formula; case; theory; remark; mixing energy relative to isostructural YCBr and YCI sheets [meV per atom]
Y4C4IBr3; sheet; revPBE; doubtful: it includes the strain energy of another functional's geometry; 0.729